DFT results

compound & system & method & remark & defect relaxation volume for q = 0 [Å3] & formation energy sensitivity to equibiaxial tensile strain in the (001) plane for the defect with charge 0, ∂E_form/∂ε [meV/%] & dE_f/dε (uniaxial stress ∥ [110], tensile ε > 0, q = 0) [meV/%] \\
\hline
ZnSe & Zn-site Pb, in its lowest form at each charge & hybrid DFT (HSE06) & not checked against measurements & 26.6 & -88 & -44 \\